Calculated properties

| Crystal | Space group | Method | Density of states at the Fermi level [per eV per atom] |
|---|---|---|---|
| LuFe2 | P63/mmc | r2SCAN | 0.97 |
| Cu2Pt5Ta | #139 | r2SCAN | 0.35 |
| CuNi2Hf3 | #65 | r2SCAN | 0.89 |
| Co4Ge5 | P-4c2 | r2SCAN | 0.065 |
| Tb | R-3m | r2SCAN | 0.86 |
| Sn2GaZn2Ag7 | #65 | r2SCAN | 0.32 |
| La3CoSn7 | Amm2 | r2SCAN | 0.39 |
| Au2Pd6B | #225 | r2SCAN | 0.26 |
| GaRh5Y5 | #63 | r2SCAN | 0.50 |
| Ca4As2N | #139 | r2SCAN | 0.43 |
| ZrMg6Ca | #187 | r2SCAN | 0.71 |
| RuCaSi | #129 | r2SCAN | 0.32 |
| Ir2VNb | #123 | r2SCAN | 0.52 |
| Zn6Sb | #123 | r2SCAN | 0.32 |
| Yb3LaS6 | #11 | r²SCAN+rVV10 | 0.47 |
| Sc3C2F | Immm | r2SCAN | 0.024 |
| In6YSr5 | #71 | r2SCAN | 0.46 |
| Al2ZnLa | #62 | r2SCAN | 0.48 |
| Pt4Ta3 | #139 | r2SCAN | 0.41 |
| Rh2SrBaGe2 | #99 | r²SCAN+rVV10 | 0.51 |
| MnNb2Ti | #139 | r2SCAN | 0.77 |
| AgPt3Sr2Si4 | #115 | r2SCAN | 0.40 |
| ZrCo4Ga | F-43m | r2SCAN | 1.41 |
| Al2Cu3Ca2 | #12 | r2SCAN | 0.44 |